Q: What does HSE06 hybrid DFT give for an O vacancy near the interface of a Hf0.5Zr0.5O2 and SiO2 bilayer on Si(001), Hf0.5Zr0.5O2 outermost (0.4 Å into the amorphous SiO2 from interface 3, the second interface of SiO2 with Hf0.5Zr0.5O2, at a site bonded to 1 Hf + 1 Si + 1 Zr) (remark: one site in one model; one charge is only metastable; not converged with the cell's size; this method missed its lab check; includes rebonding)?
A: The ΔQ = (Σ m_i ΔR_i²)^½ between charge states +2 and 0 is 11.0 amu^½ Å.

Task: estimate the HISS result for Hg incorporated on the Si sublattice in zinc-blende SiGe (F-43m) (ordered compound, not a random alloy, M_tot(q = -1) = 1 μB, M_tot(q = -2) = 0 μB).
Answer: ΔQ in the one-dimensional configuration coordinate diagram (-1/-2) 2.14 amu^½ Å and ΔR_max between charge states -1 and -2 0.10 Å